Calculated properties

a-HfO2 (6.7 F/nm²), surface F atom (bonded to Hf, and to Zr of the adsorbate; 0.8 Å below the adsorbate-free surface's top heavy atom; one of 2 alike) beside intact adsorbed ZrCl4, adsorbed at an areal density of 0.84/nm² by HSE06 ΔSCF on r2SCAN+rVV10 geometries (remark: its lab check passed, but had no case like this; one small patch, and a learned potential made the glass; the surface is metastable, as it has a lower form; a bond of the surface opens) -> F 1s core-level binding energy (CLBE, from the surface's pre-adsorption vacuum level, aligned to one measured peak) 691.34 eV
MgO(100) (clean surface), F atom (bonded to C; F-C 1.32 Å; one of 2 alike) of intact adsorbed hexafluoroacetylacetone (enol), adsorbed at an areal density of 0.71/nm² by r2SCAN ΔSCF on r2SCAN+rVV10 geometries (remark: its lab check passed, but had no case like this; at best metastable, as a reacted form is lower; a bond of the surface opens) -> F 1s core-level binding energy (CLBE, from the surface's pre-adsorption vacuum level, aligned to one measured peak) 693.08 eV